DFT results

+2 charged peroxide defect (self-trapped holes) in amorphous In$_{2}$O$_{3}$, on atoms within a few Å of an O site at the top of the valence band, originally bonded to In at 2.06 Å, In at 2.12 Å, In at 2.35 Å
functional: DD-PBE0
remark: a learned potential made the glass; not checked against measurements, and a related check on crystals missed; a single hole may be bound too weakly; one site in one model
effective Hubbard correlation energy U of the defect: -0.98 eV

polar orthorhombic (Pca21) HfO2 with Mg on 3.12% of the cation sites and compensating vacancies on 1.56% of the O sites, stress-free, one quasi-random Hf31MgO63 cell, single domain, axis 1 the long one and 3 along the polarization as counted from fluorite
functional: r2SCAN+rVV10
remark: not checked against measurements
C$_{11}$: 392 GPa
C$_{22}$: 404 GPa
C$_{33}$: 403 GPa
C$_{23}$: 132 GPa
C$_{13}$: 116 GPa
C$_{12}$: 151 GPa

amorphous Al2O3 with 7.2 OH per nm², band of the bend of OH bonded to Al (one mode per cell) at the reacting site before the step O-H* + SiMe3(NMe2) → O-SiMe3* + HNMe2, 1.1 nm² cell
functional: PBEsol
remark: such values missed their lab check in r2SCAN+rVV10; one small patch, and a learned potential made the glass
harmonic vibrational wavenumber ν̃: 668 cm⁻¹

Cl atom transfer from adsorbed AlH(CH$_{3}$)Cl to the Al-terminated θ-CuAl$_{2}$(001) surface, leaving AlH(CH$_{3}$)*
functional: r2SCAN+rVV10//rev-vdW-DF2
remark: the same calculation in rev-vdW-DF2 missed its lab check
E$_{TS}$ − E$_{IS}$, with the adsorbed reactant as initial state: 0.37 eV
E$_{TS}$ relative to the gas-phase reactant: -1.58 eV

wz-Al$_{0.75}$Sc$_{0.25}$N with Hf and compensating vacancies on 12.5% and 4.17% of the cation lattice sites, respectively, stress-free, one quasi-random Al28Sc12Hf6N48 cell, lowest unconstrained path found for polarization reversal in 48 formula units
functional: LDA
remark: not checked against measurements
energy barrier to polarisation reversal, ΔE$_{b}$: 24.0 meV per formula unit

an isolated pair of neutral Ar and Cd atoms, lowest electronic state found
functional: scalar-relativistic r2SCAN
HOMO eigenvalue at an interatomic distance of 0.25 Å: -8.06 eV
HOMO eigenvalue at an interatomic distance of 0.3 Å: -7.46 eV
HOMO eigenvalue at an interatomic distance of 0.35 Å: -5.47 eV
HOMO eigenvalue at an interatomic distance of 0.4 Å: -3.66 eV
HOMO eigenvalue at an interatomic distance of 0.5 Å: -2.16 eV
HOMO eigenvalue at an interatomic distance of 0.6 Å: -2.76 eV

amorphous indium gallium zinc oxide with an atomic ratio of In:Ga:Zn = 5:1:6, O atom (neighbours Ga at 1.85 Å (which has 4 O), Zn at 2.03 Å (4 O), In at 2.13 Å (5 O); 3.26 Å from the defect) at an O vacancy (charge +2; the missing O was bonded to 3 In; nearest metals In at 2.3 Å, In at 2.5 Å, In at 3.0 Å, In at 3.2 Å and In at 3.3 Å), 1 eV broadening, energy scale calibrated to ZnO's measured peak
functional: LAK with a full core hole on r2SCAN geometries
remark: such values missed their lab check; a learned potential made the glass; includes a lasting rearrangement of the glass
O K-edge XANES onset energy at σ = 0.25 Mb: 531.59 eV
O K-edge XAS centroid (528–548 eV): 538.08 eV
E$_{peak}$ (O K-edge XAS, peak 1 of 2): 533.8 eV
O K-edge absorption peak energy (2nd of 2 peaks): 537.5 eV

Mo$_{2}$N(001) slab (β phase, Mo/N termination) with Mo(NH$_{3}$)Cl$_{5}$ adsorbed
functional: rev-vdW-DF2
remark: some starts fell apart, so it may be short-lived
nearest-neighbour distance from adsorbate Mo to surface Mo: 2.92 Å
nearest surface Mo distance from adsorbate Cl: 2.44 Å
longest Mo-Cl bond length in the adsorbate: 2.55 Å
Mo–N bond length in the adsorbate: 2.27 Å

bare Co(0001), surface Co atom (bonded to 9 Co, and to O of the adsorbate; 0.1 Å above the adsorbate-free surface's top heavy atom; one of 3 alike) beside intact adsorbed O2, coverage 1.19 per nm²
functional: r2SCAN+rVV10
remark: at best metastable, as a reacted form is lower
smallest bond length d(Co–Co): 2.41 Å
largest bond length d(Co–Co): 2.63 Å
interatomic distance of the Co-O bond (substrate to adsorbate): 1.92 Å

gaseous TiBr2
functional: PBE0-D3(BJ)
μ: 0.00 D
E$_{HOMO}$: -6.57 eV
computed H-L gap: 3.66 eV
zero-point vibrational energy: 3.8 kJ mol⁻¹
standard molar entropy at 298 K: 319 J/(mol K)
harmonic frequency of the strongest IR band: 395 cm⁻¹

the reaction cyclo[C(CHC)CHCHCHCHCH]* + O* → cyclo[C(CC)CHCHCHCHCH]* + OH* on Ru(10-15)
functional: RPBE//rev-vdW-DF2
activation energy relative to the separately adsorbed reactants: 1.76 eV

polar orthorhombic (Pca21) Hf0.5Zr0.5O2 with Y on 6.25% of the cation sites, compensating vacancies on 1.56% of the O sites and uncompensated vacancies on 3.12% of the O sites, stress-free, one quasi-random Hf15Zr15Y2O61 cell
functional: r2SCAN+rVV10
remark: not checked against measurements
mean static relative permittivity at constant strain: 23.5
mean electronic dielectric constant: 5.24
κ along the long axis a (static, fixed strain): 20.1
ε$_{b}$ at fixed strain (static): 24.5
static k value along the polar c axis at fixed strain: 26.0